Computed values

Si(100)-(2×1), with one Br on each dimer atom, etch step (*Si)2SiBr2 + HBr(g) → (*Si)SiBr3 + *SiH (HBr breaking the Si-Si back bond; once the site has reacted with 1 HBr), 1.18 nm² cell / ωB97M-V//r2SCAN+rVV10 (remark: not checked against measurements; includes the strain of a crowded layer) / binding energy of the reactant on the surface before reaction (negative if bound) -0.24 eV / reaction energy with the separated reactants as the zero of energy -0.51 eV
α-cristobalite SiO₂(101) with single silanols (one OH per surface Si) at 4.9 per nm², reaction O-SiH(NMe2)2* + H → O-SiH(NMe2)(NMeCH2)* + H2 (hydrogen abstraction by a radical; following O-H* + SiH(NMe2)3 → O-SiH(NMe2)2* + HNMe2; the grafted Si is bonded to one O of the surface), 1.63 nm² cell / RPBE//r2SCAN+rVV10 (remark: not checked against measurements) / pre-reaction adsorption energy, negative when bound 0.08 eV / net reaction energy including product desorption, from separated reactants to separated products -0.50 eV / best-site reaction energy including product desorption, from separated reactants to separated products (best of the sites found) -0.73 eV / reaction energy excluding product desorption (separated reactants to adsorbed products) -0.48 eV / energy of desorption of the gaseous product -0.02 eV